First-principles data

Compound  Space group  Case  Method  Remark  Result
wurtzite ZnO alloyed with Mn at 8.33% of the cation sites  -  zero pressure, single Zn44Mn4O48 SQS realization, uniform (no nucleation or domain walls) switching through the layered hexagonal structure  PBEsol  not checked against measurements; a structure has almost no gap, so the k-mesh may be too coarse  polarization reversal barrier 113.2 meV per formula unit; relative energy of the reversed state (initial state = 0, dopants not redistributed) 0.0 meV per formula unit
additional N atom in a-W2C  -  average over structural realizations, fractional occupancy 0.5 at the lowest-energy site, at equilibrium in an ideal N2 atmosphere  RPBE on rescaled r2SCAN geometries  not checked against measurements; a most stable site has a host atom moved to another place, and a lower one may have been missed; a learned potential made the glass  log10 gas pressure (bar, 25 °C) -13.2; log10 gas pressure (bar, 100 °C) -8.7; log10 gas pressure (bar, 400 °C) -0.7
gaseous AsH2(NiPr2)  -  name: (diisopropylamino)arsine  ωB97M-V without VV10//ωB97X-D3(BJ)  not checked against measurements  mean static electronic polarizability volume α′ 17.1 Å3
Ti2CN  I41/amd  K diffusion by exchange with a vacancy, ordered-alloy cell, substitutional defect at Ti as a complex with a Ti monovacancy  PBEsol on r2SCAN geometries  the same calculation in r2SCAN missed its lab check  extrinsic diffusion activation energy (fixed vacancy concentration) 4.01 eV
amorphous 2:1:3 indium-gallium-zinc oxide  -  Ga atom (bonded to 4 O; to 5 O without the defect; 2.95 Å from the defect) at interstitial H (charge -1; as a hydroxyl; nearest metals Zn at 2.5 Å, Zn at 2.6 Å, In at 2.8 Å, Ga at 3.0 Å and In at 3.2 Å)  LAK on r2SCAN geometries  such values missed their lab check; a learned potential made the glass; it may ionize in a larger cell; metals trap two of the electrons, and in HSE06 such forms are almost never as stable as charge +1; includes a lasting rearrangement of the glass  C_Q(⁷¹Ga) 18.7 MHz
amorphous SiOₓ with x = 1.5 (modelled as Si44O66)  -  reaction Si-O + H2 → Si-H + H-O of one molecule with one Si-O bond, at one 1.66 Å bond picked for a low transition state, with the attacked Si bonded to 3 O and 1 Si, and the leaving O to 2 Si at an angle of 121° to the bond  r2SCAN+rVV10  not checked against measurements; the glass is a bond-switching model  ΔE(free molecule + empty glass → pre-reaction complex) -0.07 eV
wurtzite AlN  P63mc  C on N's site, charge +5, C relaxed off the site, like an interstitial beside a vacancy, no free-carrier scattering, 1e20 defects/cm³, averaged over directions  PBEsol (partly with r2SCAN force constants) + T-matrix and Boltzmann transport  the same calculation in r2SCAN missed its lab check on dopants that give free carriers; the defect's scattering is probably a little low  reduction in lattice thermal conductivity at room temperature 73 %; defect-induced thermal resistivity at room temperature 8.6 m K/kW
parallel bilayer of GaSe-type InS on ZrSe2 in AbC CaaC stacking  -  stacking written from the bottom layer up, anion sites capitalized, lattice mismatch fully accommodated by strain  optB86b-vdW  not checked against measurements; sensitive to the choice of valence shells  energy relative to AbC AbbA stacking 86.81 meV per unit cell; distance from the top atomic plane of the lower layer to the bottom atomic plane of the upper layer 3.603 Å
Mo(CH2CHCH2)3 adsorbed on Mo(110) with an O precoverage of 9.1 nm⁻²  -  supercell area of 1.75 nm²  RPBE//rev-vdW-DF2  the same calculation in rev-vdW-DF2 missed its lab check on clean surfaces  formation energy referenced to solid Mo and gas-phase CH4 and H2 11.64 eV; coverage-induced change in adsorption energy from the clean surface (positive if weaker) 2.30 eV
monoclinic HfO2  P21/c  Ti on Hf's site next to Y on Hf's site, charge 0, spin 1/2, about C1 symmetry, nucleus: Ti with 6 O at 1.84 to 2.15 Å, part of the defect, 2.79 Å from the atom with the most spin  HSE06  transition-metal guests' couplings missed their lab check; a lower, rearranged state exists  isotropic part of the ⁴⁷Ti hyperfine tensor 1.52 MHz; dipolar hyperfine constant T for ⁴⁷Ti (A∥ = a_iso + 2T) 0.08 MHz
Si-terminated HfSi(210) (lattice constants b < c < a) with adsorbed SiI3N(CH3)2  -  -  r2SCAN+rVV10//rev-vdW-DF2  the same calculation in rev-vdW-DF2 missed its lab check; an adsorbate has partly split; some starts fell apart, so it may be short-lived  adsorption energy E_ads (negative = bound) -2.47 eV; formation energy relative to CH4(g), NH3(g), SiH4(g), HI(g) and H2(g) -3.00 eV
interstitial Ir in amorphous LaAlO3  -  q = -1, E_F = E_g/2 above the VBM, average of the lowest-energy sites of all cells  r2SCAN+rVV10 on r2SCAN geometries  not checked against measurements; a learned potential made the glass  E_sol (ref. bulk Ir) 3.61 eV; solution energy (atomic Ir reference) -3.97 eV
shorted MIM capacitor with a wurtzite AlN(0001) dielectric and Ni(001) electrodes  -  8-cation-layer film, fcc Ni electrodes strained to the film's lattice, monodomain, sharp interfaces  RPBE on r2SCAN+rVV10 geometries  not checked against measurements; the electrode is strained by up to 5.8%  normal component of the electric field within the film (negative if directed against the polarisation) 0.7 MV/cm
the Zr adatom on Si-terminated C49 ZrSi2(130)  -  ideal cut, lowest-energy termination  RPBE  not checked against measurements; its lowest form is Si vacancy plus Si adatom plus Zr adatom; may depend on the cell's size; uses lower magnetic states in which it wasn't relaxed; this ideal face wouldn't be stable in equilibrium  effective formation energy, measured from the perfectly stoichiometric bulk crystal at 300 °C 1.58 eV
antiparallel bilayer of GaSe-type AlSe on SnS2 midway between AbC AccA and AbC BaaB stacking  -  stacking written from the bottom layer up, anion sites capitalized, lattice mismatch fully accommodated by strain  optB86b-vdW  not checked against measurements; sensitive to the choice of valence shells  energy relative to AbC AccA stacking 18.40 meV per unit cell; distance from the top atomic plane of the lower layer to the bottom atomic plane of the upper layer 3.228 Å
the reaction MoF6* + SiI3* → MoF5* + SiFI3* on Si-terminated Mo5Si3(110)  -  -  rev-vdW-DF2  this method puts whole depositions too far uphill  reaction energy with each species adsorbed separately -0.24 eV
monoclinic gallium oxide  -  complex of substitutional F on the O site and substitutional Be on the Ga site, charge 0, at a 4-fold site of Ga and a 3-fold site of O, Cs symmetry, atom: the defect's Be, with 3 O as neighbours  r2SCAN  -  highest single-atom vibrational wavenumber with all other atoms frozen 803 1/cm; middle principal Einstein frequency of the atom with the rest of the lattice held fixed 733 1/cm; lowest vibrational wavenumber from the single-atom partial Hessian (all other atoms frozen) 405 1/cm
amorphous SnO2 network  -  reaction Sn-O + CH3OH → Sn-OCH3 + H-O of one molecule with one Sn-O bond, attack at the Sn of one SnO6 unit, 2.28 Å bond taken as typical, leaving O shared by 3 Sn at 100° and 136° to this bond  r2SCAN+rVV10  this method missed its lab check on reaction energies; a learned potential made the glass; other bonds change too; the search is unsure in glasses with a metal; the molecule falls apart with no barrier  Gibbs free energy of reaction at 25 °C with each gas at 1 bar 4.17 eV; Gibbs free energy of reaction at 400 °C with each gas at 1 bar 4.99 eV; Gibbs free energy of reaction at 900 °C with each gas at 1 bar 6.06 eV
α-quartz SiO2  P3221  Zr on Si's site next to interstitial Cu, charge +2, spin 1/2, about C1 symmetry, nucleus: Zr with 4 O at 1.88 to 2.06 Å, part of the defect, 3.0 Å from the atom with the most spin  r2SCAN on HSE06 geometries  hardly checked against measurements for such a metal; the isotropic part is numerically unsure by about 3 MHz; the isotropic part lacks core polarization; in a test radical the isotropic part was over 25% off the all-electron value  ⁹¹Zr isotropic hyperfine coupling constant 5.03 MHz
β-ZrF4 (-111) surface  -  ligand transfer F* + TiCl4 → Cl* + TiFCl3, which hands Cl to a top Zr atom (originally bonded to 6 F), 1.80 nm² supercell  transition-state theory on RPBE//r2SCAN+rVV10  r2SCAN+rVV10 missed its lab check on barriers; a higher saddle may lie on the way; the products lie above the transition state  log10 of the pseudo-first-order rate constant in s⁻¹ per free site, from the gas at 1 Torr and 150 °C -7.4; log10 of the pseudo-first-order rate constant in s⁻¹ per free site, from the gas at 1 Torr and 250 °C -5.8; log10 of the pseudo-first-order rate constant in s⁻¹ per free site, from the gas at 1 Torr and 350 °C -4.8
amorphous InGaZnO4 of low density (4.75 g/cm³)  -  Ga atom (neighbours O at 1.84, 1.86 and 2.16 Å; nearest metal Zn at 2.99 Å; 2.95 Å from the defect) with the most spin in its sphere at an O vacancy with one H 3.6 Å away (charge 0; as H on metal; the missing O was bonded to 1 In, 2 Ga and 1 Zn; the metals nearest to the vacant site are Ga at 1.8 Å, Zn at 2.7 Å, Ga at 3.0 Å, Ga at 3.4 Å and Ga at 3.7 Å)  r2SCAN  not checked against measurements; a learned potential made the glass; this method's Ga and In couplings were 30 to 70% too small in two measured radicals; the isotropic part lacks core polarization; this form is never the stable one in HSE06  isotropic average Tr(A)/3 of the ⁶⁹Ga hyperfine tensor 4288 MHz; principal value of A(⁶⁹Ga) with the smallest magnitude 4214 MHz; ⁶⁹Ga hyperfine tensor eigenvalue of second-largest magnitude 4216 MHz; largest-magnitude principal value of the ⁶⁹Ga hyperfine tensor 4435 MHz
reaction Rh(acac)(cod)(g) + 19 H2O(g) → Rh(s) + 8 CO2(g) + 5 CO(g) + 57/2 H2(g)  -  acac: acetylacetonate, cod: 1,5-cyclooctadiene  RPBE//rev-vdW-DF2  this method missed its lab check, putting depositions too far uphill  ΔE_el for the reaction 14.08 eV; reaction free energy at 200 °C with each gas at 1 bar -3.75 eV; reaction free energy at 300 °C with each gas at 1 bar -6.32 eV; reaction free energy at 400 °C with each gas at 1 bar -8.97 eV
monoclinic HfO2(010) film with W(110) top and bottom electrodes and 5.6 × 10¹⁴ cm⁻² of extra oxygen  -  O atom (bonded to 1 W at 2.10 Å and 2 Hf at 2.13 to 2.17 Å; 2.5 Å from the defect's centre; 2.2 Å into the monoclinic HfO2(010) from the electrode's outer plane) at an O vacancy (3.9 Å into the monoclinic HfO2(010) from the electrode's outer plane) in a stack  LAK ΔSCF on r2SCAN geometries  atoms' shifts narrowly missed their lab check; one small model of the interface; includes a wider rearrangement of the stack  defect-induced shift in the O 1s binding energy of the same atom -0.86 eV
amorphous In2O3  -  In atom (bonded to 6 O; 3.45 Å from the defect) at interstitial H (charge -1; as a hydroxyl; nearest metals In at 2.5 Å, In at 2.6 Å, In at 2.8 Å, In at 2.9 Å and In at 3.3 Å)  HSE06 on r2SCAN geometries  such values missed their lab check, which had only other elements; a learned potential made the glass; it may ionize in a larger cell; metals trap two of the electrons, and in HSE06 such forms are almost never as stable as charge +1  quadrupole coupling constant C_Q of ¹¹⁵In -238 MHz
amorphous 1:4:1 indium-gallium-zinc oxide  -  O atom (bonded to 1 In, 1 Ga and 1 Zn; 2.66 Å from the defect) at interstitial H (charge -1; as H on metal; nearest metals In at 1.8 Å, Ga at 2.2 Å, Ga at 2.5 Å, Ga at 2.7 Å and In at 2.8 Å)  r2SCAN  such values missed their lab check; a learned potential made the glass; usually not the lowest form at this charge; includes a lasting rearrangement of the glass  ¹⁷O C_Q 4.45 MHz; η (EFG) 0.55
ordered Ga0.75Al0.25P  P-43m  substitutional Be on the Ga site, chemically ordered alloy  HSE06 + a hydrogenic model with r2SCAN's band mass  not checked against measurements  acceptor level (−1/0) above E_v 0.08 eV; acceptor level (−1/0) below E_c 2.21 eV
amorphous In-Ga-O with In:Ga = 1:2  -  O atom (bonded to 2 In and 1 Ga; 2.94 Å from the defect) at interstitial H (charge -1; as a hydroxyl; nearest metals Ga at 2.4 Å, In at 2.7 Å, Ga at 2.8 Å, Ga at 3.1 Å and Ga at 3.2 Å)  HSE06 on r2SCAN geometries  such values missed their lab check; a learned potential made the glass; metals trap two of the electrons, and in HSE06 such forms are almost never as stable as charge +1; includes a lasting rearrangement of the glass  ¹⁷O C_Q 5.61 MHz
extra H atom at an interstitial site near the amorphous La2O3/amorphous SiO2 interface  -  depth 1.6 Å in a-La2O3 from interface 1, q = +1: 1 La and 1 O neighbours, q = -1: 3 La neighbours, E_F = E_VBM(a-La2O3), referenced to gas-phase H2  r2SCAN  one site in one model; the H stays a proton, with its electrons on the stack's own atoms; not checked against measurements  formation energy (q = 0) 1.83 eV
GaN:Be,Hf (16.7 and 16.7 cat%, respectively), layered hexagonal structure with the layers fixed flat  -  fully relaxed Ga32Be8Hf8N48 supercell, one special quasi-random structure  HSE06 on r2SCAN+rVV10 geometries  not checked against measurements  ΔE_VBM with respect to the wurtzite phase (aligned at anion sites) 0.92 eV; conduction band edge position relative to the wurtzite conduction band edge, aligned at the anions 0.01 eV
CaTiO3-based perovskite alloy with 1 Na on the Ca sublattice and 1 Ta on the Ti sublattice per 8 formula units  -  one SQS supercell relaxed to zero stress, P1 symmetry, pseudocubic a ≤ b ≤ c  LDA  not checked against measurements; the perovskite cell's tilts and polarity may come from its cation order  avg. ∠M–X–M (X = anion linking MX₆ octahedra) 153.0 degrees; largest cell-angle deviation Δθ_max from 90° 1.2 degrees
zinc blende ZnO doped with Ga on 12.5% of cation sites, charge-compensated by cation vacancies on 6.25% of cation sites  -  fully relaxed Zn39Ga6O48 supercell, one special quasi-random structure  LDA  the same calculation in HSE06 missed its lab check  calculated energy gap (counting any defect levels) 0.70 eV
Cu2Al3  P-3m1  self-supporting film (orientation (10-10), thickness 2.91 nm), conduction along [1-210] at 300 K, 25 layers of atoms, each face ending in aluminum  PBEsol on rescaled r2SCAN geometries  not checked against measurements  width-normalized ballistic conductance 20.6 G₀/nm; conductance per unit cross-section in the ballistic limit 0.549 ×10¹⁵ S/m²; ballistic conductance per unit area relative to bulk 0.946; CRTA conductivity divided by the bulk value at identical τ 0.740